Task: estimate the r2SCAN+SOC result for orthorhombic Au$_3$Cu$_5$ (#65) (at a pressure of 9 GPa).
Answer: atomic volume 13.1 A^3/atom

Q: What does Stillinger-Weber (force field) give for Hg2Zn3SSe4 (R3m)?
A: The atomic volume is 24.3 A^3/atom.

Q: What does GFN1-xTB (tight binding) give for trigonal B$_2$NP (#156) ((10$\bar{1}$0) in-plane biaxial strain of +1%)?
A: The atomic volume is 9.1 A^3/atom.

Task: estimate the DFT (r2SCAN) result for rhombohedral Ti$_3$Si$_4$C$_7$ (#160) ((10$\bar{1}$0) in-plane biaxial strain of -1%).
Answer: atomic volume 11.3 A^3/atom